Calculated properties

RbBaMn4As4 [P4/mmm], compare: elements by DFT (PBEsol) -> volume in PBEsol 21.33 Å³ per atom, formation energy in PBEsol -0.436 eV per atom, largest moment on an atom in PBEsol 2.85 μB
MnFe4Ge [Cmmm], (100) surface by DFT (r2SCAN) -> surface energy 1.83 J/m2
Na3InBi2 [P21/c], (010) surface by r2SCAN+rVV10 -> surface energy 0.46 J/m2
GaSn2Bi [I-42d] by r2SCAN+rVV10 -> elongation of the equilibrium shape 1, flatness of the equilibrium shape 1.03, mean surface energy of the equilibrium shape 0.59 J/m², formation energy of a 5 nm particle 0.210 eV per atom, sphericity of the equilibrium shape 0.93